DFT results

[r2SCAN] CuIr2Zn8 (Immm): permittivity at 633 nm (ε1) = -8.3, permittivity at 633 nm (ε2) = 19
[r2SCAN] La2S4SrY (P2/m): resistivity times mean free path along worst axis = 19.3 ×10⁻¹⁶ Ω m²
[r2SCAN] VFePt6 (P4/mmm): log moment slope with log volume = 0.46, hydrostatic bulk modulus = 253 GPa
[r²SCAN+U] NiO8P2Sn (P21/m): gap slope with pressure = 24.9 meV/GPa, calculated gap slope with log volume = -1.49 eV, calculated least direct gap slope with log volume = -0.85 eV, log moment slope with log volume = -0.03, hydrostatic bulk modulus = 59.8 GPa